DFT results

Compound  Space group  Case  Theory  Remark  Result
Co4Rh3Ni  P4mm, tetragonal  uniaxial strain ∥ [110]: -1.5%  GAM  -  net magnetic moment μ 1.30 Bohr magnetons per atom
GaNb4C2  R-3m, rhombohedral  -  PET-MAD-S 1.6 (machine-learned potential)  -  arithmetic mean of the Voigt and Reuss shear moduli 84.90 GPa; VRH Young's modulus 220.2 GPa; single-crystal elastic constant C11 319.1 GPa; single-crystal elastic constant C12 101.6 GPa; single-crystal elastic constant C13 117.6 GPa; single-crystal elastic constant C33 313.4 GPa
Co2NiIn3  P4/mmm  -  PET-OMat-S (machine-learned potential)  -  mean atomic volume 15.4 Å3/atom
VNiLa2O6  R-3, rhombohedral  -  DFT-HSE06  not the ground state  mass density 6.827 g cm⁻³; ⟨d_NN⟩ 2.027 Å; unit-cell edge length a 5.562 Å; lattice parameter c 13.17 Å; mean distance d_avg of the 6 nearest atoms from the V site 1.918 Å
Al3BNP3  Cm, monoclinic  -  DFT-PBEsol  -  lowest zone-centre optic mode frequency (negative when imaginary) 99.05 cm⁻¹
AuZnPd2Pt4Mg8  P2/m, monoclinic  -  DFT-r2SCAN  -  mean distance d_avg of the 14 nearest atoms from the Au site 2.939 Å
HfTa2Zn3  P4/mmm  -  SOGGA11  -  DOS within ~0.2 eV of E_F 0.503 states/eV per atom
PtNbGe  Pnma, orthorhombic  -  OFR2  -  DOS within ~0.4 eV of E_F 0.590 states/eV per atom
La2SiO5  C2/c, monoclinic  +1.5% (001) biaxial strain  DFT-r2SCAN  -  mean atomic volume 16.6 Å3/atom
Al2Cu6Ni3Ir  P3m1, trigonal  -  PET-OMat-S (machine-learned potential)  -  E_f -0.12 eV per atom
Ni3Cu3Mo2  P-6m2, hexagonal  -  mBEEF  -  DOS within ~0.2 eV of E_F 1.234 states/eV per atom
Au11Mn3  C2/m, monoclinic  -  DFT-PBEsol  -  unit-cell edge length a 9.104 Å; unit cell dimension b 3.950 Å; lattice parameter c 12.85 Å; mass density 16.92 g cm⁻³; ⟨d_NN⟩ 2.810 Å; angle β between the conventional lattice vectors a and c 97.81 degrees